Computed values

r2SCAN+rVV10 run on freestanding (111)-oriented ZrO2 thin film 5 cation layers thick, cut from the ferroelectric orthorhombic Pca2_1 phase, top and bottom surfaces each with 3 adsorbed NH3 per 46 Å² cell, polar direction c (remark: not checked against measurements) finished: spacing between cation layers 1 and 2 (counted from the polarization's positive face) = 2.889 Å, spacing between cation layers 2 and 3 (counted from the polarization's positive face) = 2.996 Å, spacing between cation layers 3 and 4 (counted from the polarization's positive face) = 2.983 Å, spacing between cation layers 4 and 5 (counted from the polarization's positive face) = 2.963 Å
r2SCAN+rVV10 run on a free-standing (110) film of 8 cation layers cut from polar orthorhombic (Pca21) HfO2, polar axis c, with 1 × (3 O replaced by 2 N) on each face per 36 Å² cell (remark: not checked against measurements) finished: spacing between cation layers 1 and 2 (counted from the surface, mean of both faces) = 1.334 Å, spacing between cation layers 2 and 3 (counted from the surface, mean of both faces) = 2.097 Å, spacing between cation layers 3 and 4 (counted from the surface, mean of both faces) = 1.577 Å, spacing between cation layers 4 and 5 (counted from the surface, mean of both faces) = 2.046 Å
r2SCAN+rVV10 run on M-phase (P21/c) Hf0.5Zr0.5O2 (001) film with 2 layers of metal ions and vacuum on both sides, alternating Hf/Zr atomic layers, clean surfaces (remark: not checked against measurements; it may have no barrier to the lower form; only metastable) finished: spacing between cation layers 1 and 2 (counted from the face with the higher vacuum level) = 2.618 Å